Simulation summary

We ran revPBE on Fe<sub>3</sub>C (iron carbide) (Pnma) (under biaxial strain of -2.4% in the (001) plane, other dimensions fixed) and found that its calculated bandgap energy is 0.0 eV. In the lab, unstrained Fe3C (Pnma) shows a band gap of 0 eV (a metal, no gap). We ran PBE on CsSrBr3 (Pnma) (+3% biaxial strain in the (001) plane, other dimensions held) and found that its E<sub>strained</sub> − E<sub>unstrained</sub> is 7.735 meV/atom and its average in-plane stress (tensile positive) is 0.965 GPa.